Bi substituting for Se (site 3 of 4) in In8Te3Se4S (space group P3m1) (1 in 12) was studied in LDA (remark: doubtful: it includes the strain energy of another functional's geometry), where its substitution energy equals 1.68 eV. Within MACE-MPA-0 (machine-learned potential), Ir2ZnGa (space group P4/mmm) is found to have a bulk modulus of 227 GPa. Within HSE03, O_i× in LaCo2SiP (space group I4mm) (25-atom host supercell) is found to have a net spin moment of the cell of 9.947 μB and a largest spin moment on one atom of 1.424 μB. Within HSEsol, the (110) TiTa2NbC4 surface (space group P4mm) (t_film = 11.0 Å) is found to have a computed band gap of 0.00 eV. TaNbMo10 (space group C2/m) was studied in r2SCAN, where its formation energy equals -0.07 eV per atom. V_O× (site 3 of 3) in BaZrSiO5 (space group C2/c) (32-atom host supercell) was studied in r2SCAN, where its mean outward shift of the defect site's first shell of neighbours equals -0.093 Å and its largest shift of a host atom equals 0.342 Å. Within PET-OMat-S (machine-learned potential), CrCu8 (space group I4/mmm) is found to have a volume of 12.1 Å³ per atom. Within PBEsol, Cd3Hg2SeTe4 (space group Imm2) is found to have a lowest optical phonon at the zone centre (negative if imaginary) of 21.39 cm⁻¹. SnPt3S4Se4 (space group Cm) was studied in PET-OMat-S+D3(BJ) (machine-learned potential), where its volume equals 20.3 Å³ per atom. The (010) surface of BaCo2Ga5 (space group Immm) (6.9 Å film) was studied in PBEsol, where its work function equals 3.88 eV. The (110) surface of Cu3SbTe4 (space group Pmn21) (11.1 Å film) was studied in HSE06, where its computed band gap equals 0.00 eV. Within EAM (force field), Pt8Ag (space group I4/mmm) (remark: without LO-TO splitting) is found to have a highest zone-center phonon of 160 cm⁻¹. Within r2SCAN+SOC, Pb substituting for Al in L12 TiAl3 (space group Pm-3m) (1 in 24) is found to have a density of states within about 0.4 eV of the Fermi level of 0.541 states/eV per atom. the (10-11) CaZn2P2 surface (space group P-3m1) (t_film = 12.3 Å) was studied in r2SCAN, where its mean distance to the nearest neighbour equals 2.476 Å, its distance between the film's outermost nuclei equals 12.01 Å and its shortest distance between two atoms equals 2.306 Å. Within rVV10, CaSb2F12 (space group C2) is found to have a formation energy of -2.67 eV per atom. the (10-11) Li2CaAg2P2 surface (space group R-3m) (t_film = 10.9 Å) was studied in LDA (remark: doubtful: it includes the strain energy of another functional's geometry), where its surface energy equals 1.18 J/m².